DFT results

At the DFT (r2SCAN) level, Fe3Rh (P4/mmm, tetragonal) shows an absorption of a small sphere in water (400 to 700 nm) of 13 μm²/μm³ and an absorption of a small sphere in water (700 to 1350 nm) of 5.0 μm²/μm³.
According to DFT (r2SCAN), BaYTl2 (P4/mmm, tetragonal) has an absorption of a small sphere in water (400 to 700 nm) of 21 μm²/μm³ and an absorption of a small sphere in water (700 to 1350 nm) of 5.9 μm²/μm³.
At the DFT (r2SCAN) level, Zr3Mn2Ga (P4/mmm, tetragonal) shows an absorption of a small sphere in water (400 to 700 nm) of 15 μm²/μm³ and an absorption of a small sphere in water (700 to 1350 nm) of 3.6 μm²/μm³.
At the DFT (r2SCAN) level, PtTi3Se6 (R-3, rhombohedral) shows an absorption of a small sphere in water (400 to 700 nm) of 16 μm²/μm³ and an absorption of a small sphere in water (700 to 1350 nm) of 8.1 μm²/μm³.
According to DFT (r2SCAN), La3Sc2S7 (C2/m, monoclinic) has an absorption of a small sphere in water (400 to 700 nm) of 1.4 μm²/μm³ and an absorption of a small sphere in water (700 to 1350 nm) of 6.0 μm²/μm³.
According to DFT (r2SCAN), Hf2ZrRhAu2Al3 (Amm2, orthorhombic) has an absorption of a small sphere in water (400 to 700 nm) of 14 μm²/μm³ and an absorption of a small sphere in water (700 to 1350 nm) of 5.1 μm²/μm³.
According to DFT (r2SCAN), CaPd5Bi2 (Immm, orthorhombic) has an absorption of a small sphere in water (400 to 700 nm) of 19 μm²/μm³ and an absorption of a small sphere in water (700 to 1350 nm) of 5.7 μm²/μm³.
At the DFT (r2SCAN) level, ScHf5 (P-62m, hexagonal) shows an absorption of a small sphere in water (400 to 700 nm) of 12 μm²/μm³ and an absorption of a small sphere in water (700 to 1350 nm) of 5.2 μm²/μm³.
According to DFT (r2SCAN), Y2PtAg (Fm-3m, cubic) has an absorption of a small sphere in water (400 to 700 nm) of 33 μm²/μm³ and an absorption of a small sphere in water (700 to 1350 nm) of 5.6 μm²/μm³.
At the DFT (r2SCAN) level, Mg2Ni6N (Fm-3m, cubic) shows an absorption of a small sphere in water (400 to 700 nm) of 19 μm²/μm³ and an absorption of a small sphere in water (700 to 1350 nm) of 6.8 μm²/μm³.
According to DFT (r2SCAN), Ba4PtAg2 (C2/m, monoclinic) has an absorption of a small sphere in water (400 to 700 nm) of 38 μm²/μm³ and an absorption of a small sphere in water (700 to 1350 nm) of 8.8 μm²/μm³.
At the DFT (r2SCAN) level, Ta5Nb4Rh (P4/mmm) shows an absorption of a small sphere in water (400 to 700 nm) of 16 μm²/μm³ and an absorption of a small sphere in water (700 to 1350 nm) of 3.3 μm²/μm³.
According to DFT (r2SCAN), AcAl2 (P6/mmm, hexagonal) has an absorption of a small sphere in water (400 to 700 nm) of 13 μm²/μm³ and an absorption of a small sphere in water (700 to 1350 nm) of 5.3 μm²/μm³.
According to DFT (r2SCAN), CaTi2Ir3 (P4/mmm, tetragonal) has an absorption of a small sphere in water (400 to 700 nm) of 10 μm²/μm³ and an absorption of a small sphere in water (700 to 1350 nm) of 4.3 μm²/μm³.
At the DFT (r2SCAN) level, Ag3Ga6Al (P-3m1, trigonal) shows an absorption of a small sphere in water (400 to 700 nm) of 5.1 μm²/μm³ and an absorption of a small sphere in water (700 to 1350 nm) of 1.9 μm²/μm³.
According to DFT (r2SCAN), Zr3Pd2PtIn3 (P-62m) has an absorption of a small sphere in water (400 to 700 nm) of 13 μm²/μm³ and an absorption of a small sphere in water (700 to 1350 nm) of 3.4 μm²/μm³.
According to DFT (r2SCAN), Sc4Ru2CuZn (R-3m, rhombohedral) has an absorption of a small sphere in water (400 to 700 nm) of 17 μm²/μm³ and an absorption of a small sphere in water (700 to 1350 nm) of 6.7 μm²/μm³.
According to DFT (r2SCAN), Zr4GaC2As (P-6m2, hexagonal) has an absorption of a small sphere in water (400 to 700 nm) of 14 μm²/μm³ and an absorption of a small sphere in water (700 to 1350 nm) of 6.4 μm²/μm³.
According to DFT (r2SCAN), Y2NbRu5Si2 (P4/mbm, tetragonal) has an absorption of a small sphere in water (400 to 700 nm) of 8.2 μm²/μm³ and an absorption of a small sphere in water (700 to 1350 nm) of 3.5 μm²/μm³.
At the DFT (r2SCAN) level, CaAg2Ga (Pnma) shows an absorption of a small sphere in water (400 to 700 nm) of 18 μm²/μm³ and an absorption of a small sphere in water (700 to 1350 nm) of 4.5 μm²/μm³.
According to DFT (r2SCAN), SrCa2Pd7B2 (R-3m, rhombohedral) has an absorption of a small sphere in water (400 to 700 nm) of 22 μm²/μm³ and an absorption of a small sphere in water (700 to 1350 nm) of 5.1 μm²/μm³.
At the DFT (r2SCAN) level, Mg6IrZn12 (R-3, rhombohedral) shows an absorption of a small sphere in water (400 to 700 nm) of 11 μm²/μm³ and an absorption of a small sphere in water (700 to 1350 nm) of 2.5 μm²/μm³.
At the r2SCAN+rVV10 level, SrMgBi2 (I4/mmm, tetragonal) shows an absorption of a small sphere in water (400 to 700 nm) of 8.2 μm²/μm³ and an absorption of a small sphere in water (700 to 1350 nm) of 14 μm²/μm³.
According to DFT (r2SCAN), V4Mo3Ru (P4/mmm, tetragonal) has an absorption of a small sphere in water (400 to 700 nm) of 9.1 μm²/μm³ and an absorption of a small sphere in water (700 to 1350 nm) of 3.6 μm²/μm³.